Simulation summary

r2SCAN gives As grain-boundary diffusion in the Σ = 11 (113)[1-10] symmetric tilt GB of FCC Rh (remark: this method missed its lab check) an Em of the substitutional As–Rh vacancy pair along [1-10] of 1.26 eV, an Em of the substitutional As–Rh vacancy pair along [33-2] of 1.54 eV, a migration activation energy Em of interstitial(cy) As parallel to [1-10] of 2.02 eV and a migration activation energy Em of interstitial(cy) As parallel to [33-2] of 2.12 eV.